Calculated properties

| Compound | Symmetry | Method | Density of states N(E) averaged over approximately EF ± 0.4 eV [states/eV per atom] |
|---|---|---|---|
| S4ScZr3 | #221 | AM05 | 0.641 |